Crystal	Symmetry	Functional	Lightness in the CIE L*a*b* color space	a* coordinate in CIELAB color space	Color parameter b*	C*ab
Sc₅Si₃	No. 193	r2SCAN	77	-2	5	5
LaY₂In₆	No. 191	r2SCAN	82	-1	4	4
ErPd2Ge	Pnma	r2SCAN	78	-1	5	5
WRh3Zn2	P4/mmm	r2SCAN	82	-2	5	6
Sr₂NiPdGa₄	No. 38	r2SCAN	74	6	5	8
LaPdAuSn	No. 187	r2SCAN	72	-3	9	9
Sr3Au4Zn4	Immm	r2SCAN	83	4	0.00	4
TaMoMn₄	No. 216	r2SCAN	80	0.00	1	1
VMn4Ga3	P4/mmm	r2SCAN	77	3	2	4
La₂CoAgN	No. 123	r2SCAN	76	-1	5	5
Y₈C₃O₂	No. 12	r2SCAN	66	2	5	5
Ta₂MoPd	No. 123	r2SCAN	79	-1	-3	3
MnNiGa2	P4/mmm	r2SCAN	75	-1	4	5
Zr₅Pb₃Ge	No. 193	r2SCAN	75	2	3	4
Ti3AuIn2	P4/mmm	r2SCAN	74	2	-2	2
Heusler SmAu₂In	-	r2SCAN	88	-3	22	23
Cu15Zn	P4/mmm	r2SCAN	86	2	9	9
FrIrCl6	R-3m	r²SCAN+rVV10	28	3	-18	19
La₄AgZn	No. 123	r2SCAN	84	-2	4	4
La₂Au₂Sb	No. 127	r²SCAN+rVV10	76	7	2	7
Fe2Co3Al	Cmmm	r2SCAN	79	-2	1	2
RhPd₂Ag	No. 166	r2SCAN	86	0.00	5	5
Au2BiTe	R-3m	r²SCAN+rVV10	88	1	0.00	1
Sc6PdSi2	P-62m	r2SCAN	72	-3	-1	3